Within optB88-vdW//rev-vdW-DF2, the reaction H2* → 2 H* on Ru(0001) precovered with 1.3 cymene per nm² (1.59 nm² cell, cymene: p-cymene) (remark: the same calculation in rev-vdW-DF2 missed its lab check on clean surfaces' barriers; the clean surface's cell may differ in width; the top lies below the separated reactants or products) is found to have a ΔE_a,app (covered − clean), with gas-phase reference states of 0.02 eV.
Within rev-vdW-DF2, the reaction Mo(N(CH3)2)4* + O* → Mo(CH3NCH2)(N(CH3)2)3* + OH* on Mo(110) precovered with 9.1 O per nm² (A = 1.75 nm²) (remark: this method missed its lab check on clean surfaces' barriers; the clean surface's cell may differ in width) is found to have a ΔE_a,app (covered − clean), with gas-phase reference states of 1.02 eV.